Within r²SCAN, a Zn atom (bonded to 5 O; to 4 O without the defect; 2.53 Å from the defect) at interstitial H (charge +1; as a hydroxyl; nearest metals Zn at 2.4 Å, Zn at 2.5 Å, In at 2.6 Å, In at 2.8 Å and Ga at 3.3 Å) in amorphous InGaZnO4 (cooled at 3 K/ps) (remark: not checked against measurements; a learned potential made the glass; without the cell's charged background, about 0.2 eV higher per unit of positive charge; with the core hole its sign may differ) is found to have an initial-state zinc 1s core-electron binding energy minus its mean value in the film without defects of 0.28 eV and an initial-state Zn 1s core-level shift (CLS) from the same atom's binding energy in the pristine structure of -0.02 eV.

Within r²SCAN, a Zn atom (neighbours O at 1.94, 1.98 and 2.04 Å; H at 1.72 Å; nearest metal Zn at 2.60 Å; 1.72 Å from the defect) at interstitial H (charge -1; as H on metal; nearest metals Zn at 1.7 Å, Zn at 1.8 Å, Zn at 2.5 Å, Zn at 2.6 Å and Zn at 3.0 Å) in amorphous ternary oxide containing indium and zinc in a mole ratio of 1 to 3 (remark: not checked against measurements; a learned potential made the glass; usually not the lowest form at this charge; includes a lasting rearrangement of the glass; without the cell's charged background, about 0.2 eV higher per unit of positive charge; with the core hole its sign may differ) is found to have an initial-state zinc 1s core-electron binding energy minus its mean value in the film without defects of 0.80 eV and an initial-state Zn 1s core-level shift (CLS) from the same atom's binding energy in the pristine structure of -0.40 eV.

Within r²SCAN, a Zn atom (bonded to 4 O; 1.72 Å from the defect) at an O vacancy (charge 0; the missing O was bonded to 2 Ga and 1 Zn; nearest metals Ga at 1.4 Å, Ga at 1.6 Å, Zn at 1.7 Å, Ga at 3.1 Å and Ga at 3.5 Å) in amorphous multicomponent oxide with In, Ga and Zn cations in a mole ratio of 1:1:4 (remark: not checked against measurements; a learned potential made the glass; with the core hole its sign may differ) is found to have an initial-state zinc 1s core-electron binding energy minus its mean value in the film without defects of 0.95 eV and an initial-state Zn 1s core-level shift (CLS) from the same atom's binding energy in the pristine structure of 0.88 eV.

Within r²SCAN, a Zn atom (bonded to 4 O; 3.49 Å from the defect) at an O vacancy holding two H (charge +2; as one H on metal and a hydroxyl; the missing O was bonded to 1 In, 1 Ga and 2 Zn; nearest metals Zn at 1.8 Å, Zn at 2.0 Å, Ga at 2.2 Å, In at 2.9 Å and Zn at 3.3 Å) in amorphous multicomponent oxide with In, Ga and Zn cations in a mole ratio of 2:1:2 (remark: not checked against measurements; a learned potential made the glass; without the cell's charged background, about 0.2 eV higher per unit of positive charge; with the core hole its sign may differ) is found to have an initial-state zinc 1s core-electron binding energy minus its mean value in the film without defects of 0.38 eV and an initial-state Zn 1s core-level shift (CLS) from the same atom's binding energy in the pristine structure of 0.08 eV.

A Zn atom (bonded to 4 O; 3.92 Å from the defect) at an O vacancy holding one H (charge +1; as H on metal; the missing O was bonded to 2 In and 2 Zn; nearest metals Zn at 1.9 Å, In at 2.1 Å, In at 2.9 Å, Zn at 3.1 Å and Ga at 3.1 Å) in amorphous multicomponent oxide with In, Ga and Zn cations in a mole ratio of 3:1:2 was studied in r²SCAN (remark: not checked against measurements; a learned potential made the glass; without the cell's charged background, about 0.2 eV higher per unit of positive charge; with the core hole its sign may differ), where its initial-state zinc 1s core-electron binding energy minus its mean value in the film without defects equals 0.31 eV and its initial-state Zn 1s core-level shift (CLS) from the same atom's binding energy in the pristine structure equals 0.28 eV.

Within r²SCAN, a Zn atom (bonded to 4 O; 2.75 Å from the defect) at interstitial H (charge +1; as a hydroxyl; nearest metals In at 2.5 Å, Zn at 2.5 Å, In at 2.7 Å, In at 2.7 Å and Zn at 2.7 Å) in amorphous multicomponent oxide with In, Ga and Zn cations in a mole ratio of 1:1:2 (remark: not checked against measurements; a learned potential made the glass; without the cell's charged background, about 0.2 eV higher per unit of positive charge; with the core hole its sign may differ) is found to have an initial-state zinc 1s core-electron binding energy minus its mean value in the film without defects of -0.05 eV and an initial-state Zn 1s core-level shift (CLS) from the same atom's binding energy in the pristine structure of 0.15 eV.

A Zn atom (bonded to 6 O; to 5 O without the defect; 2.45 Å from the defect) at interstitial H (charge -1; as a hydroxyl; nearest metals Zn at 2.5 Å, In at 2.6 Å, In at 2.6 Å, Ga at 2.7 Å and Zn at 2.9 Å) in amorphous multicomponent oxide with In, Ga and Zn cations in a mole ratio of 5:1:6 was studied in r²SCAN (remark: not checked against measurements; a learned potential made the glass; it may ionize in a larger cell; metals trap two of the electrons, and in HSE06 such forms are almost never as stable as charge +1; without the cell's charged background, about 0.2 eV higher per unit of positive charge; with the core hole its sign may differ), where its initial-state zinc 1s core-electron binding energy minus its mean value in the film without defects equals -0.43 eV and its initial-state Zn 1s core-level shift (CLS) from the same atom's binding energy in the pristine structure equals -0.42 eV.

A Zn atom (neighbours O at 1.88, 1.99 and 2.03 Å; H at 1.63 Å; nearest metal Zn at 2.65 Å; 1.63 Å from the defect) at an O vacancy holding one H (charge +1; as H on metal; the missing O was bonded to 4 Zn; nearest metals Zn at 1.7 Å, Zn at 2.1 Å, Zn at 2.7 Å, Zn at 2.7 Å and Ga at 3.2 Å) in amorphous Ga-Zn oxide (Ga:Zn = 1:5) was studied in r²SCAN (remark: not checked against measurements; a learned potential made the glass; without the cell's charged background, about 0.2 eV higher per unit of positive charge; with the core hole its sign may differ), where its initial-state zinc 1s core-electron binding energy minus its mean value in the film without defects equals 0.52 eV and its initial-state Zn 1s core-level shift (CLS) from the same atom's binding energy in the pristine structure equals 0.65 eV.

A Zn atom (bonded to 5 O; 3.86 Å from the defect) at an O vacancy (charge 0; the missing O was bonded to 1 In and 3 Zn; nearest metals In at 1.5 Å, Zn at 1.7 Å, Zn at 2.4 Å, Zn at 2.4 Å and In at 3.4 Å) in amorphous ternary oxide containing indium and zinc in a mole ratio of 1 to 1 was studied in r²SCAN (remark: not checked against measurements; a learned potential made the glass; with the core hole its sign may differ), where its initial-state zinc 1s core-electron binding energy minus its mean value in the film without defects equals 0.06 eV and its initial-state Zn 1s core-level shift (CLS) from the same atom's binding energy in the pristine structure equals 0.33 eV.

A Zn atom (neighbours O at 1.94, 2.00, 2.01 and 2.11 Å; nearest metal Zn at 2.87 Å) in amorphous In-Ga-Zn oxide (In:Ga:Zn = 1:3:6) (defect-free, quenched sample 4) was studied in r²SCAN (remark: not checked against measurements; a learned potential made the glass), where its initial-state zinc 1s core-electron binding energy minus its mean value in the film without defects equals 0.47 eV.

A Zn atom (bonded to 5 O; 3.77 Å from the defect) at an O vacancy holding one H (charge +1; as H on metal; the missing O was bonded to 3 In and 1 Zn; nearest metals Zn at 1.6 Å, In at 2.1 Å, In at 2.6 Å, Zn at 3.0 Å and In at 3.0 Å) in amorphous In-Ga-Zn oxide (In:Ga:Zn = 5:1:3) was studied in r²SCAN (remark: not checked against measurements; a learned potential made the glass; without the cell's charged background, about 0.2 eV higher per unit of positive charge; with the core hole its sign may differ), where its initial-state zinc 1s core-electron binding energy minus its mean value in the film without defects equals -0.44 eV and its initial-state Zn 1s core-level shift (CLS) from the same atom's binding energy in the pristine structure equals -0.13 eV.

Within r²SCAN, a Zn atom (bonded to 3 O; to 4 O without the defect; 1.80 Å from the defect) at an O vacancy (charge 0; the missing O was bonded to 1 In, 1 Ga and 2 Zn; nearest metals In at 1.5 Å, Ga at 1.8 Å, Zn at 1.8 Å, Zn at 2.8 Å and Ga at 3.7 Å) in amorphous multicomponent oxide with In, Ga and Zn cations in a mole ratio of 2:1:1 (remark: not checked against measurements; a learned potential made the glass; with the core hole its sign may differ) is found to have an initial-state zinc 1s core-electron binding energy minus its mean value in the film without defects of 0.39 eV and an initial-state Zn 1s core-level shift (CLS) from the same atom's binding energy in the pristine structure of 0.82 eV.

A Zn atom (bonded to 4 O; 2.83 Å from the defect) at an O vacancy holding one H (charge +1; as H on metal; the missing O was bonded to 3 In; nearest metals In at 2.0 Å, In at 2.5 Å, Zn at 2.8 Å, In at 2.9 Å and In at 3.3 Å) in amorphous In-Ga-Zn oxide (In:Ga:Zn = 4:2:3) was studied in r²SCAN (remark: not checked against measurements; a learned potential made the glass; without the cell's charged background, about 0.2 eV higher per unit of positive charge; with the core hole its sign may differ), where its initial-state zinc 1s core-electron binding energy minus its mean value in the film without defects equals -0.01 eV and its initial-state Zn 1s core-level shift (CLS) from the same atom's binding energy in the pristine structure equals 0.10 eV.

A Zn atom (bonded to 4 O; 3.71 Å from the defect) at an O vacancy holding one H (charge -1; as H on metal; the missing O was bonded to 3 In and 1 Ga; nearest metals Ga at 1.7 Å, In at 2.4 Å, In at 2.6 Å, In at 2.9 Å and In at 3.4 Å) in amorphous In-Ga-Zn oxide (In:Ga:Zn = 3:1:1) was studied in r²SCAN (remark: not checked against measurements; a learned potential made the glass; it may ionize in a larger cell; metals trap two of the electrons, and in HSE06 such forms are almost never as stable as charge +1; includes a lasting rearrangement of the glass; without the cell's charged background, about 0.2 eV higher per unit of positive charge; with the core hole its sign may differ), where its initial-state zinc 1s core-electron binding energy minus its mean value in the film without defects equals 0.10 eV and its initial-state Zn 1s core-level shift (CLS) from the same atom's binding energy in the pristine structure equals -0.02 eV.

A Zn atom (bonded to 5 O; 3.77 Å from the defect) at an O vacancy holding one H (charge +1; as H on metal; the missing O was bonded to 3 Ga; nearest metals Ga at 2.0 Å, Ga at 2.4 Å, Ga at 2.5 Å, Ga at 3.1 Å and Zn at 3.5 Å) in amorphous Ga-Zn oxide (Ga:Zn = 5:1) was studied in r²SCAN (remark: not checked against measurements; a learned potential made the glass; without the cell's charged background, about 0.2 eV higher per unit of positive charge; with the core hole its sign may differ), where its initial-state zinc 1s core-electron binding energy minus its mean value in the film without defects equals -0.56 eV and its initial-state Zn 1s core-level shift (CLS) from the same atom's binding energy in the pristine structure equals -0.11 eV.

A Zn atom (bonded to 4 O; 3.10 Å from the defect) at interstitial H (charge -1; as a hydroxyl; nearest metals Zn at 2.4 Å, Zn at 2.4 Å, Zn at 2.6 Å, Zn at 2.8 Å and Zn at 2.9 Å) in amorphous ternary oxide containing indium and zinc in a mole ratio of 1 to 5 was studied in r²SCAN (remark: not checked against measurements; a learned potential made the glass; it may ionize in a larger cell; metals trap two of the electrons, and in HSE06 such forms are almost never as stable as charge +1; includes a lasting rearrangement of the glass; without the cell's charged background, about 0.2 eV higher per unit of positive charge; with the core hole its sign may differ), where its initial-state zinc 1s core-electron binding energy minus its mean value in the film without defects equals -0.16 eV and its initial-state Zn 1s core-level shift (CLS) from the same atom's binding energy in the pristine structure equals 0.12 eV.